DFT results

- interstitial O at the coincidence interface of B20 CoSi(001) with Ta-terminated WC-type TaN(0001), solute coverage 1 atom per 1.54 nm², 8:21 coincidence cell, 0° rotation, TaN strained -0.5% and -1.5%: r2SCAN (remark: not checked against measurements; an idealized interface, with no sites tried inside the TaN; may not be fully relaxed; the host has moments that may be an artifact; the interface was relaxed in a higher electronic state; the conductor would break within itself first) ΔE$_{FS}$ of an interstitial solute, bulk CoSi site to CoSi fracture surface (negative if bound) -4.10 eV
- interstitial C at the coincidence interface of B20 CoSi(001) with Ti(0001), one solute atom per 1.15 nm², matched at 6:15 surface cells, rotated by 0°, Ti strained by 3.4% and -0.5%: r2SCAN (remark: not checked against measurements; an idealized interface, with no sites tried inside the Ti; the partner has distorted; the host has moments that may be an artifact; the interface was relaxed in a higher electronic state; a lower, rearranged form isn't counted; the conductor would break within itself first) ΔE$_{FS}$ of an interstitial solute, bulk CoSi site to CoSi fracture surface (negative if bound) -2.76 eV
- interstitial N at the coincidence interface of B20 CoSi(001) with Ru(0001), Γ = 1/0.96 atoms/nm², 5:15 interface supercell, twisted by 11.6°, Ru lattice strained 2.5% and -1.4%: r2SCAN (remark: not checked against measurements; an idealized interface, with no sites tried inside the Ru; the host has moments that may be an artifact; the interface was relaxed in a higher electronic state; the conductor would break within itself first) ΔE$_{FS}$ of an interstitial solute, bulk CoSi site to CoSi fracture surface (negative if bound) -3.17 eV
- interstitial O at the coincidence interface of B20 CoSi(001) with bcc Ta(110), Γ = 1/1.15 atoms/nm², 6:15 interface supercell, twisted by 1°, Ta lattice strained 2.7% and -3.2%: r2SCAN (remark: not checked against measurements; an idealized interface, with no sites tried inside the Ta; may not be fully relaxed; the host has moments that may be an artifact; the interface was relaxed in a higher electronic state; the conductor would break within itself first) ΔE$_{FS}$ of an interstitial solute, bulk CoSi site to CoSi fracture surface (negative if bound) -4.05 eV
- interstitial B at the coincidence interface of B20 CoSi(001) with O-terminated α-quartz SiO2(0001), solute coverage 1 atom per 1.54 nm², 8:7 coincidence cell, 0° rotation, SiO$_2$ strained 2.9% and 1.8%: r2SCAN (remark: not checked against measurements; an idealized interface, with no sites tried inside the SiO2; the partner has distorted; the host has moments that may be an artifact; the interface was relaxed in a higher electronic state; the conductor would break within itself first; the fracture surfaces are metastable; the bare oxygen-rich face may have a lower form) ΔE$_{FS}$ of an interstitial solute, bulk CoSi site to CoSi fracture surface (negative if bound) -3.20 eV